Computed values

reactant complex of the gas-phase ligand exchange Cu(P(CH3)3)Cp + Al(CH3)3 → Cu(P(CH3)3)(CH3) + Al(CH3)2Cp, in the singlet electronic state / ωB97X-D3(BJ) / r(Cu–C) of the scissile bond: 2.19 Å / Cu-C MBO (bond broken on reaction): 1.41 / r(Al–C) of the scissile bond: 1.98 Å / Al-C MBO (bond broken on reaction): 1.02 / Cu–C separation for the bond created by the reaction: 3.34 Å / Cu-C Mayer bond order (bond formed by the reaction): 0.02